Calculated properties

## the reaction Ru(Cp)* → Ru(cyclo[CCHCHCHCH])* + H* on Ru(0001)
harmonic transition-state theory on RPBE//rev-vdW-DF2 results
200 °C forward rate constant, log10(k/s⁻¹): -0.1
300 °C forward rate constant, log10(k/s⁻¹): 2.0
400 °C forward rate constant, log10(k/s⁻¹): 3.5
common logarithm of the rate constant of the back reaction in s⁻¹ per site, at 300 °C and unit coverages: 6.9

## reaction CpH* → (Cp)* + H* on Al/Ni-terminated NiAl(110) precovered with 6.4 Al(CH3) per nm², A = 0.94 nm²
harmonic transition-state theory on r2SCAN+rVV10//rev-vdW-DF2 results
remark: the same calculation in rev-vdW-DF2 missed its lab check on clean surfaces' barriers; the layer rearranges into a higher form than its reference, and a lower one may exist
200 °C forward rate constant, log10(k/s⁻¹): -12.0
300 °C forward rate constant, log10(k/s⁻¹): -8.0
400 °C forward rate constant, log10(k/s⁻¹): -5.1
common logarithm of the rate constant of the back reaction in s⁻¹ per site, at 300 °C and unit coverages: 0.1
log10 of the reactive uptake coefficient at 300 °C, excluding site blocking by the layer: -21.2